1. In-doped Si (Fd-3m, 7.7×10²⁰ cm⁻³, 1.56 at.% substitutional In), periodic array of neutral dopants, at the undoped r2SCAN lattice, no spin-orbit coupling: LAK on r²SCAN geometries (remark: not checked against measurements) shift of the valence band edge on doping (aligned at the host's cores) 0.222 eV, spectral weight kept by the valence band edge 81 %, share of the valence band edge on In 9.7 %, shift of the conduction band edge on doping (aligned at the host's cores) 0.052 eV, spectral weight kept by the conduction band edge 98 %, share of the conduction band edge on In 1.4 %
2. GaAs (F-43m) with Si on 6.25% of the As sites (1.4×10²¹ cm⁻³), periodic array of neutral dopants, at the undoped r2SCAN lattice, no spin-orbit coupling: LAK on r²SCAN geometries (remark: not checked against measurements) shift of the valence band edge on doping (aligned at the host's cores) 0.182 eV, spectral weight kept by the valence band edge 95 %, share of the valence band edge on Si 6.2 %, shift of the conduction band edge on doping (aligned at the host's cores) 0.183 eV, spectral weight kept by the conduction band edge 95 %, share of the conduction band edge on Si 1.7 %
3. R3m InGaZnO4 with 11.1% of the In atoms replaced by Lu (1.4×10²¹ cm⁻³), crystal with Ga and Zn in separate layers, periodic array of neutral dopants, at the undoped r2SCAN lattice, no spin-orbit coupling: HSE06 on r²SCAN geometries (remark: not checked against measurements) shift of the valence band edge on doping (aligned at the host's cores) -0.007 eV, spectral weight kept by the valence band edge 99 %, share of the valence band edge on Lu 0.1 %, shift of the conduction band edge on doping (aligned at the host's cores) 0.122 eV, spectral weight kept by the conduction band edge 98 %, share of the conduction band edge on Lu 1.3 %
4. SnO2 (space group P42/mnm) with 3.12% of the Sn atoms replaced by Si (8.6×10²⁰ cm⁻³), periodic array of neutral dopants, at the undoped r2SCAN lattice, no spin-orbit coupling: r2SCAN (remark: not checked against measurements) shift of the valence band edge on doping (aligned at the host's cores) 0.121 eV, spectral weight kept by the valence band edge 82 %, share of the valence band edge on Si 0.0 %, shift of the conduction band edge on doping (aligned at the host's cores) -0.036 eV, spectral weight kept by the conduction band edge 100 %, share of the conduction band edge on Si 1.0 %
5. heavily silicon-doped β-Ga2O3 (C2/m) with dopants occupying 4.17% of the gallium sites (1.6×10²¹ atoms/cm³), periodic array of neutral dopants, site beside 4 O, at the undoped r2SCAN lattice, site symmetry m, no spin-orbit coupling: r2SCAN (remark: not checked against measurements) shift of the valence band edge on doping (aligned at the host's cores) -0.045 eV, spectral weight kept by the valence band edge 94 %, share of the valence band edge on Si 0.1 %, shift of the conduction band edge on doping (aligned at the host's cores) -0.063 eV, spectral weight kept by the conduction band edge 99 %, share of the conduction band edge on Si 1.1 %
6. zinc-blende SiC (3C, F-43m) with 3.7% B substitution on the Si sublattice (1.8×10²¹ dopants/cm³), periodic array of neutral dopants, at the undoped r2SCAN lattice, no spin-orbit coupling: r2SCAN (remark: not checked against measurements) shift of the valence band edge on doping (aligned at the host's cores) 0.179 eV, spectral weight kept by the valence band edge 95 %, share of the valence band edge on B 2.0 %, shift of the conduction band edge on doping (aligned at the host's cores) 0.148 eV, spectral weight kept by the conduction band edge 99 %, share of the conduction band edge on B 0.6 %
7. bulk SiGe (F-43m) in which 3.12% of the silicon sites are occupied by nitrogen (impurity density 7.3×10²⁰ cm⁻³), ordered alloy, periodic array of neutral dopants, at the undoped r2SCAN lattice, no spin-orbit coupling: TASK on r²SCAN geometries (remark: not checked against measurements) shift of the valence band edge on doping (aligned at the host's cores) -0.057 eV, spectral weight kept by the valence band edge 94 %, share of the valence band edge on N 2.0 %, shift of the conduction band edge on doping (aligned at the host's cores) 0.010 eV, spectral weight kept by the conduction band edge 58 %, share of the conduction band edge on N 3.7 %
8. Pb-doped Ge (Fd-3m, 6.8×10²⁰ cm⁻³, 1.56 at.% substitutional Pb), periodic array of neutral dopants, at the undoped r2SCAN lattice, no spin-orbit coupling, conduction band edge taken at L: LAK on r²SCAN geometries (remark: not checked against measurements) shift of the valence band edge on doping (aligned at the host's cores) 0.048 eV, spectral weight kept by the valence band edge 97 %, share of the valence band edge on Pb 3.0 %, shift of the conduction band edge on doping (aligned at the host's cores) 0.001 eV, spectral weight kept by the conduction band edge 98 %, share of the conduction band edge on Pb 0.8 %
9. Te-doped Ge (Fd-3m, 8.1×10²⁰ cm⁻³, 1.85 at.% substitutional Te), periodic array of neutral dopants, at the undoped r2SCAN lattice, no spin-orbit coupling, conduction band edge taken at L: LAK on r²SCAN geometries (remark: not checked against measurements) shift of the valence band edge on doping (aligned at the host's cores) -0.108 eV, spectral weight kept by the valence band edge 97 %, share of the valence band edge on Te 2.7 %, shift of the conduction band edge on doping (aligned at the host's cores) -0.198 eV, spectral weight kept by the conduction band edge 82 %, share of the conduction band edge on Te 8.4 %
10. bulk GaAs (F-43m) in which 1.56% of the arsenic sites are occupied by oxygen (impurity density 3.4×10²⁰ cm⁻³), periodic array of neutral dopants, at the undoped r2SCAN lattice, no spin-orbit coupling: LAK on r²SCAN geometries (remark: not checked against measurements) shift of the valence band edge on doping (aligned at the host's cores) -0.033 eV, spectral weight kept by the valence band edge 96 %, share of the valence band edge on O 0.4 %